Computed values

Crystal	Space group	System	Theory	Remark	Result
orthorhombic Ti$_{2}$SnO	Cmmm, orthorhombic	-	PBEsol	-	lattice constant a 5.483 Å; lattice constant b 7.632 Å; lattice constant c 2.930 Å; density 6.241 g/cm³; mean distance to the nearest neighbour 2.193 Å
cubic Mg$_{4}$Co$_{7}$As$_{6}$	Im-3m, cubic	-	PBE	-	lattice constant a 7.771 Å
monoclinic Sr$_{4}$RuIrO$_{8}$	C2/m, monoclinic	-1% equibiaxial strain in (010)	PBEsol	-	lattice constant a 13.08 Å; lattice constant b 3.912 Å; lattice constant c 7.670 Å; density 6.832 g/cm³; mean distance to the nearest neighbour 2.089 Å; shortest distance from Ru to its first shell of neighbours 1.907 Å
rhombohedral MgZn$_{3}$O$_{4}$	R3m, rhombohedral	-	PBEsol	-	lattice constant a 3.229 Å; lattice constant c 31.49 Å; density 4.982 g/cm³; mean distance to the nearest neighbour 1.971 Å
trigonal TaMo$_{3}$S$_{5}$Se$_{3}$	P3m1, trigonal	+1% equibiaxial strain in (0001)	r2SCAN+D3(BJ)	-	lattice constant a 3.291 Å; lattice constant c 24.98 Å; density 6.138 g/cm³; mean distance to the nearest neighbour 2.468 Å; shortest distance from S to its first shell of neighbours 2.420 Å; longest distance from S to its first shell of neighbours 2.463 Å
tetragonal HfSn$_{3}$O$_{8}$	P-4m2, tetragonal	under 16 GPa	PBE	-	lattice constant a 3.524 Å; lattice constant c 10.41 Å; density 8.511 g/cm³; mean distance to the nearest neighbour 2.031 Å; shortest distance from O to its first shell of neighbours 2.023 Å; longest distance from O to its first shell of neighbours 2.036 Å
NaYZr2O6	Amm2	at 3 GPa	PBE	-	lattice constant a 8.242 Å; lattice constant b 5.705 Å; lattice constant c 5.925 Å; density 4.653 g/cm³; mean distance to the nearest neighbour 2.085 Å; shortest distance from Na to its first shell of neighbours 2.412 Å
orthorhombic Pb$_{2}$FeTaO$_{6}$ (lead iron tantalate)	Pmm2, orthorhombic	-1% equibiaxial strain in (010)	PBE	not the ground state	lattice constant a 3.941 Å; lattice constant b 8.336 Å; lattice constant c 4.026 Å; density 9.381 g/cm³; mean distance to the nearest neighbour 2.067 Å; shortest distance from Pb to its first shell of neighbours 2.515 Å